DFT results

amorphous HfO2 with 6.7 OH per nm², reaction O-H* + SiMe2(nOct)(NMe2) → O-SiMe2(nOct)* + HNMe2 (SiMe2(nOct)(NMe2) = (dimethylamino)dimethyl(octyl)silane), 2.39 nm² cell, gas at 10 Pa by transition-state theory on rev-vdW-DF2//r2SCAN+rVV10 (remark: this method missed its lab check on sticking probabilities; a lower path may exist; includes a rearrangement of the surface; one patch of a glass that a learned potential made) => log10 of the net rate per site in s⁻¹ at 150 °C, ignoring competing reactions -7.9, log10 of the net rate per site in s⁻¹ at 250 °C, ignoring competing reactions -6.3, log10 of the net rate per site in s⁻¹ at 350 °C, ignoring competing reactions -6.3, log10 of the net rate per site in s⁻¹ at 450 °C, ignoring competing reactions -6.3
amorphous SiO2 with 4.1 × 10¹⁴ F atoms/cm², reaction F* + MoOCl4 → Cl* + MoOFCl3, 1.45 nm² cell by optB88-vdW//r2SCAN+rVV10 (remark: r2SCAN+rVV10 missed its lab check on barriers; a higher saddle may lie on the way; one patch of a glass that a learned potential made; the slab has a lower form) => activation energy from the adsorbed state 1.36 eV, apparent barrier (transition state vs. separated reactants) 0.50 eV
bare Cu(111), HfCl4 adsorbed on a full inhibitor layer of FC6H4NH2 (bound by FC6H4NH2 → C6H5NF* + ½ H2; 5.4 per nm²), 1.48 nm² cell by transition-state theory on optB88-vdW//r2SCAN+rVV10 (remark: not checked against measurements; with estimated vibrations) => Arrhenius parameter E_a of molecular desorption at 250 °C 0.50 eV, base-10 logarithm of the rate constant for desorption of the intact molecule in s⁻¹ at 150 °C 10.9, base-10 logarithm of the rate constant for desorption of the intact molecule in s⁻¹ at 250 °C 12.0, base-10 logarithm of the rate constant for desorption of the intact molecule in s⁻¹ at 350 °C 12.8
Rh (111), bare, reaction [C6H5N]H* + Ru(EtCp)2 → [C6H5N]Ru(EtCp)* + EtCpH (Ru(EtCp)2 = bis(ethylcyclopentadienyl)ruthenium) at a full inhibitor layer of aniline (bound by aniline → C6H6N* + ½ H2; 3.0 per nm²), 0.99 nm² cell by r2SCAN+rVV10 (remark: r2SCAN+rVV10's magnetism here may be an artefact) => d_TS(H–C), reacting atoms 1.22 angstrom, d_TS(Ru–N), reacting atoms 2.02 angstrom, d_TS(N–H), reacting atoms 1.53 angstrom, TS Ru–C distance (reacting, shortest of 5) 2.18 angstrom, reacting ruthenium–carbon distance at the transition state, longest of 5 3.01 angstrom
bare Mo(110), reaction [C4H9S]* + MoO2(acac)2 → acac* + [C4H9S]MoO2(acac) (MoO2(acac)2 = bis(acetylacetonato)dioxomolybdenum) at a full inhibitor layer of butanethiol (bound by BuSH → C4H9S* + ½ H2; 5.9 per nm²), less one molecule per cell,, 1.54 nm² cell by optB88-vdW//r2SCAN+rVV10 (remark: not checked against measurements; from a constrained structure, not a true saddle; the top may be a constrained point on the way into the layer) => apparent barrier (transition state vs. separated reactants) 2.15 eV
bare W(110), reaction [C6H5N]H* + Mo(NMe2)4 → [C6H5N]Mo(NMe2)3* + HNMe2 (Mo(NMe2)4 = tetrakis(dimethylamido)molybdenum) at a full inhibitor layer of aniline (bound by aniline → C6H6N* + ½ H2; 2.7 per nm²), less one molecule per cell,, 1.48 nm² cell by optB88-vdW//r2SCAN+rVV10 (remark: not checked against measurements; its electronic state is in doubt) => activation energy from the adsorbed state 1.08 eV
Al2O3 (amorphous, bare surface), reaction Ru(dmbd)(CO)3 → RuC9H10O3* (in which its C bonds to the surface's O; Ru(dmbd)(CO)3 = tricarbonyl(2,3-dimethylbutadiene)ruthenium), 1.11 nm² cell by ωB97M-V//r2SCAN+rVV10 (remark: r2SCAN+rVV10 missed its lab check on barriers; one patch of a glass that a learned potential made) => activation energy from the adsorbed state 0.39 eV, apparent barrier (transition state vs. separated reactants) -0.76 eV
clean (100)-oriented TiN surface, reaction Mn(iPr-amd)2 → Mn(iPr-amd)* + iPr-amd* (Mn(iPr-amd)2 = bis(N,N'-diisopropylacetamidinato)manganese), 1.78 nm² cell by optB88-vdW//r2SCAN+rVV10 (remark: not checked against measurements) => reaction energy from the separated reactants to the adsorbed products -2.95 eV